Simulation summary

Within DFT-r2SCAN, Ba2AuSn (P4/mmm) is found to have an average Bader charge of Ba of 1.21 e, an average Bader charge of Au of -1.15 e and an average Bader charge of Sn of -1.26 e.